Computed values

GGA-PBEsol run on NiPd3 (Pm-3m) finished: incompressibility = 204 GPa
GGA-PBEsol run on Au (Fm-3m), (111) surface, 9.4 Å film finished: surface energy = 0.98 J/m²; vs lab value: Au (Fm-3m): mean surface energy 1.39 J/m² (polycrystal)
GGA-PBEsol run on hcp Zn (P63/mmc), (0001) surface, 16.2 Å film finished: surface energy = 0.51 J/m²; vs lab value: surface energy 0.575 J/m² (hcp, single crystal, (0001) face, cleavage)
GGA-PBEsol run on B1 indium nitride finished: D(E) averaged from about 0.2 eV below to about 0.2 eV above E_F = 0.021 states/eV per atom